DFT results

Crystal & Space group & Case & Functional & Remark & Result \\
\hline
Ta4SnC2P & P-6m2 & (11-20) surface, 6.5 Å thick & r²SCAN & - & near-Fermi-level density of states (DOS, window half-width ≈ 0.2 eV) 0.421 states/eV per atom \\
intermetallic LaPd4Sn6 & I-42m & (001) surface, 15.0 Å thick & BEEF-vdW & - & near-Fermi-level density of states (DOS, window half-width ≈ 0.2 eV) 0.487 states/eV per atom \\
hexagonal magnesium diboride & - & - & HSEsol & - & near-Fermi-level density of states (DOS, window half-width ≈ 0.2 eV) 0.197 states/eV per atom; average vF 9.363 10⁵ m/s \\
Au3Cu & I4/mmm & (100) surface, 7.9 Å film & LDA & - & near-Fermi-level density of states (DOS, window half-width ≈ 0.2 eV) 0.306 states/eV per atom \\
intermetallic Ti2Nb3Ru5 & - & (100)-oriented slab, ~13 Å slab cut parallel to {211} of the cubic parent structure, with Co occupying the outermost Ru sites & PBEsol & - & near-Fermi-level density of states (DOS, window half-width ≈ 0.2 eV) 0.703 states/eV per atom \\
uranium platinum carbide U2PtC2 & I4/mmm & (110) surface, 7.4 Å thick & LDA & - & near-Fermi-level density of states (DOS, window half-width ≈ 0.2 eV) 2.071 states/eV per atom; spin polarisation near the Fermi level 68.53 %; maximum local spin moment 1.096 Bohr magnetons \\
intermetallic Zr2RhAu6 & C2/m & - & HSE06 & - & near-Fermi-level density of states (DOS, window half-width ≈ 0.2 eV) 0.302 states/eV per atom \\
intermetallic Ti3Co2Al3 & P-62m & (10-10) surface, 17.4 Å thick & PBEsol & - & near-Fermi-level density of states (DOS, window half-width ≈ 0.2 eV) 0.712 states/eV per atom \\
intermetallic FePt2 & P6_3/mmc & (11-20) surface, 8.6 Å thick & r²SCAN & - & near-Fermi-level density of states (DOS, window half-width ≈ 0.2 eV) 0.695 states/eV per atom; maximum local spin moment 3.523 Bohr magnetons \\
cobalt chromium telluride CoCr2Te4 & C2/m & (001) surface, 11.6 Å thick & HSE06 & - & near-Fermi-level density of states (DOS, window half-width ≈ 0.2 eV) 0.308 states/eV per atom; spin polarisation near the Fermi level 64.80 %; maximum local spin moment 3.650 Bohr magnetons \\
Ni3Sn2 & R-3m & (10-11) surface, 8.8 Å film & HSE06 & - & near-Fermi-level density of states (DOS, window half-width ≈ 0.2 eV) 0.449 states/eV per atom \\
intermetallic Mg2IrZn2 & C2/c & (100) surface, 9.1 Å thick & r2SCAN+D3(BJ) & - & near-Fermi-level density of states (DOS, window half-width ≈ 0.2 eV) 0.398 states/eV per atom \\
Ge2Te3 & R-3m & (11-20) surface, 8.1 Å film & PBEsol & - & near-Fermi-level density of states (DOS, window half-width ≈ 0.2 eV) 0.294 states/eV per atom \\
intermetallic MnPd4 & I4/m & (110) surface, 4.3 Å thick & r2SCAN+SOC & not the ground state & near-Fermi-level density of states (DOS, window half-width ≈ 0.2 eV) 1.078 states/eV per atom; maximum local spin moment 4.227 Bohr magnetons; maximum absolute site-resolved orbital moment m_orb 0.015 Bohr magnetons \\
intermetallic Zr5AgIn4 & P4/mmm & (101) surface, 9.2 Å thick & r2SCAN+rVV10 & - & near-Fermi-level density of states (DOS, window half-width ≈ 0.2 eV) 0.845 states/eV per atom \\
Pd2Al & - & (001) film, about 15 Å thick & PBEsol & doubtful & near-Fermi-level density of states (DOS, window half-width ≈ 0.2 eV) 0.358 states/eV per atom \\